- cubic LiFeAlSi (space group F-43m, cubic), NSP calculation: DFT (r2SCAN) formation energy -0.1 eV/atom
- vacancy-ordered double perovskite caesium hexachloromolybdate(IV) (space group Fm-3m, cubic): DFT (PBE) formation energy -1.5 eV/atom; vs experimental value: formation enthalpy = -1512 kJ/mol (single crystal, 298 K)
- Na2MnOF4 (space group P4/m): r2SCAN+U formation energy -2.6 eV/atom
- tetragonal SrCoRhSi2 (space group I-4m2, tetragonal): DFT (r2SCAN) formation energy -0.7 eV/atom
- tetragonal BaAl3Ge (space group I4mm, tetragonal): r2SCAN+rVV10 formation energy -0.3 eV/atom
- CsLiMoO4 (space group F-43m): hybrid DFT (HSE06) formation energy -2.2 eV/atom
- tetragonal KBaPaO4 (space group P4/mmm, tetragonal): DFT (r2SCAN) formation energy -3.2 eV/atom
- MnOsAl (space group P3m1): DFT (r2SCAN) formation energy -0.4 eV/atom
- BaLaFeO3 (space group R-3m): r2SCAN+U formation energy -2.6 eV/atom
- Cs2NaInBi2 (space group Ibam): DFT (PBE) formation energy -0.4 eV/atom
- double perovskite La2FeCrO6 (space group P2_1/c, monoclinic): r2SCAN+U formation energy -3.0 eV/atom
- triclinic Pb3WO6 (space group P1, triclinic): DFT (r2SCAN) formation energy -1.7 eV/atom
- rhombohedral LiAsO3 (lithium metaarsenate) (space group R3c, rhombohedral): r2SCANh formation energy -1.6 eV/atom
- hexagonal Gd2ScH3S3 (space group P-62m, hexagonal): DFT (r2SCAN) formation energy -1.7 eV/atom
- C49 titanium disilicide (space group Cmcm, orthorhombic): DFT (r2SCAN) formation energy -0.5 eV/atom; vs experimental value: TiSi2 (orthorhombic, Fddd): formation enthalpy = -42.9 kcal/mol
- tetragonal MnMo2O4 (space group I4_1/amd, tetragonal): r2SCAN+U formation energy -2.0 eV/atom
- cubic thallium monoiodide: DFT (r2SCAN) formation energy -0.7 eV/atom; vs experimental value: TlI (Cmcm): formation enthalpy = -29.56 kcal/mol (298 K)
- orthorhombic GaAsO4 (gallium(III) arsenate) (space group Cmcm, orthorhombic), NSP calculation: r2SCAN+U formation energy -1.7 eV/atom; vs experimental value: GaAsO4 (P3121): formation enthalpy = -240.6 kcal/mol (298 K)
- orthorhombic LaPtGe (space group Pnma, orthorhombic), NSP calculation: DFT (r2SCAN) formation energy -1.1 eV/atom
- strontianite (strontium carbonate) (space group Pnma, orthorhombic): hybrid DFT (HSE06) formation energy -2.4 eV/atom; vs experimental value: formation enthalpy = -1220.1 kJ/mol (298 K)
- rhombohedral LuOF (lutetium oxide fluoride) (space group R-3m, rhombohedral): rev-vdW-DF2 formation energy -3.9 eV/atom
- tetragonal Co5H (space group I4/m, tetragonal): DFT (r2SCAN) formation energy 0.1 eV/atom
- Zr2AuZn2Al3 (space group Fmm2): DFT (r2SCAN) formation energy -0.5 eV/atom
- orthorhombic LiNiCoO4 (space group Imma, orthorhombic): r2SCAN+U formation energy -1.3 eV/atom